First-principles data

| crystal | system | theory | remark | A(¹¹⁵In) principal value (smallest in magnitude) [MHz] | A(¹¹⁵In) principal value (second largest in magnitude) [MHz] | ¹¹⁵In hyperfine A-tensor eigenvalue with the largest absolute value [MHz] |
|---|---|---|---|---|---|---|
| bixbyite In2O3 | Rh-on-In substitution, charge +2, spin 1, on the In site with 6 O at a mean 2.18 Å, about Ci symmetry, nucleus: In with 6 O at 2.10 to 2.27 Å, 3.87 Å from the atom with the most spin, mean of 2 alike | HSE06 | the isotropic part lacks core polarization | -19.4 | -22.7 | -22.8 |